Calculated properties

Formula & Symmetry & System & Method & Remark & Result & experimental value \\
\hline
Mg2SeS & P-4m2 & -3% uniaxial strain along [100] & mBEEF & - & conduction-band effective mass 0.30 m0 & - \\
TiPt₂Al₅ & I4/mmm & - & DFT-HSE06 & without LO-TO splitting & highest optical phonon frequency at Γ 351 cm^-1 & - \\
VGe₂ & P6₂22 & - & DFT-r2SCAN & - & unit-cell edge length a 4.778 Å; lattice parameter c 6.563 Å; calculated density 7.534 g/cc; ⟨d_NN⟩ 2.584 Å & a = 4.806, c = 6.634 Å (C40 (CrSi2 type), metastable, synthesized at high pressure, X-ray powder diffraction) \\
TaMoSi₂C₄ & P3m1 & under 2 GPa pressure & DFT-r2SCAN & - & density of electronic states g(E) within roughly 0.2 eV on either side of the Fermi level 0.391 states/eV per atom & - \\
MgMn3SSe3 & P3m1 & - & PET-OMat-S (machine-learned potential) & - & formation energy from the elements -0.63 eV/atom & - \\
Fe₂WCSn & P4/mmm & +2% equibiaxial strain in (001) & optB86b-vdW+SOC & - & magnetic moment per atom 0.71 μB per atom & - \\
Sc₂Ir₃Pb₂ & R3m & keeping the Sc₂Ir₃Sn₂ lattice & DFT-r2SCAN & - & density of electronic states g(E) within roughly 0.2 eV on either side of the Fermi level 0.308 states/eV per atom & - \\
PdAgSn₆ & R3̄ & - & MACE-MPA-0 (machine-learned potential) & - & formation energy from the elements -0.07 eV/atom & - \\